Calculated properties

1. Cu (111), bare, reaction HfI4 → HfI3* + I* at a full inhibitor layer of butylphosphonic acid (bound by BuPO3H2 → PC4H10O3* + ½ H2; 5.4 per nm²), 1.48 nm² surface unit cell, gas-phase pressure of 10 Pa: transition-state theory on optB88-vdW//r²SCAN+rVV10 (remark: not checked against measurements; a higher saddle may lie on the way; a product has no bond to the surface, and might desorb; a surface atom is drawn up, over an unknown barrier; an inhibitor lifts off the surface, over an unknown barrier; an unconfirmed saddle; includes a rearrangement of the surface; the inhibitors move aside, over an unknown barrier; with estimated vibrations) log10 of the reverse rate constant in s⁻¹ at 250 °C 8.0
2. W (110), bare, tetrakis(dimethylamido)hafnium adsorbed on a full inhibitor layer of pinacolborane (bound by HBpin → BC6H12O2* + ½ H2; 2.7 per nm²), 1.48 nm² surface unit cell, gas-phase pressure of 10 Pa: transition-state theory on optB88-vdW//r²SCAN+rVV10 (remark: not checked against measurements; with estimated vibrations) log10 of the equilibrium fractional coverage by the intact molecule at 250 °C, ignoring reactions -6.7